Simulation summary

Crystal, Symmetry, System, Theory, Remark, Result
tetragonal Rb2CdCl2Br2, "I4/mmm, no. 139", "Te atom occupying a Br lattice site, 1 in 10", DFT-r2SCAN, -, net spin moment of the cell 1 μB; largest spin moment on one atom 0.549 μB
hexagonal TiBiSe2, "P-6m2, no. 187", "neutral Bi vacancy, 36-atom cell", GAM, doubtful, net spin moment of the cell 6.95 μB
orthorhombic lanthanum tantalate, "Cmc21, no. 36", "C atom occupying an O lattice site (site 1 of 4), 12.5% C", LAK, -, net spin moment of the cell 2 μB; largest spin moment on one atom 0.782 μB
trigonal Sn3PtS6Se2, "P3m1, no. 156", "Sb atom occupying a Se lattice site (next to 3 Pt), 1 in 6", HSE06+D3(BJ), "doubtful: the moment doesn't fit the electron count, so bands are partly filled on this k-mesh", net spin moment of the cell 0.500 μB; largest spin moment on one atom 0.069 μB
Zr2TiVS8, P-3m1, "Cl substituting for S (site 1 of 4), 1 in 24", rev-vdW-DF2, "doubtful: the moment doesn't fit the electron count, so bands are partly filled on this k-mesh", net spin moment of the cell 3.629 μB; largest spin moment on one atom 1.113 μB
trigonal SnSi11, "P31m, no. 157", "neutral Si vacancy (site 2 of 5), 36-atom cell", DFT-PBEsol, doubtful, net spin moment of the cell 0.152 μB; largest spin moment on one atom 0.015 μB
tetragonal AgZn2AlS4, "I-42m, no. 121", "Hg atom occupying an Al lattice site, 1 in 4", DFT-r2SCAN, doubtful, net spin moment of the cell 0.333 μB; largest spin moment on one atom 0.047 μB
orthorhombic ZnCrAlS4, "Imma, no. 74", "neutral Al-on-Zn antisite, 28-atom cell", r2SCAN+rVV10, "doubtful: the moment doesn't fit the electron count, so bands are partly filled on this k-mesh", net spin moment of the cell 12.89 μB; largest spin moment on one atom 3.036 μB